Calculated properties

| Formula | Symmetry | Functional | Remark | Result | observed |
|---|---|---|---|---|---|
| Rb2MnBr5 | I4mm | r²SCAN+U+rVV10 | - | calculated Eg^dir 0.75 eV | - |
| Fr2NpS3 | C2/c | HSE06 | - | calculated Eg^dir 2.08 eV | - |
| RbCeAgSe3 | Cmcm | HSE06 | - | calculated Eg^dir 1.78 eV; calculated Eg (with SOC) 1.43 eV; calculated Eg^dir (with SOC) 1.59 eV | - |
| Li2PdRh2O6 | C2/m | HSE06 | - | calculated Eg^dir 2.00 eV; calculated Eg (with SOC) 1.94 eV | - |
| PrHAt2 | R3m | HSE06 | 4f levels left out | calculated Eg^dir 3.45 eV; calculated Eg (with SOC) 2.57 eV; calculated Eg^dir (with SOC) 2.80 eV | - |
| Li2CaMnCl6 | R3 | r²SCAN+U | - | calculated Eg^dir 5.44 eV | - |
| K3LaTb2Se6 | C2/m | HSE06 | 4f levels left out | calculated Eg^dir 3.21 eV | - |
| Pb4SeBr6 | Imm2 | HSE06 | - | calculated Eg^dir 2.75 eV; calculated Eg (with SOC) 2.20 eV; calculated Eg^dir (with SOC) 2.28 eV | optical gap 1.6 eV (reflection spectra), optical gap 1.6 eV (single crystal, 298 K, approximate value, reflectance) |
| Ag2RhF6 | P21/c | HSE06 | - | calculated Eg^dir 0.73 eV | - |
| C6H14N8O4S2 | C2/c | HSE06 | - | calculated Eg^dir 4.62 eV; calculated Eg (with SOC) 4.57 eV | - |
| KMnPuTe3 | P21/m | HSE06 | - | calculated Eg^dir 1.86 eV | - |
| RbLiSO3·2H2O | Cm | r2SCAN | - | calculated Eg^dir 5.65 eV | - |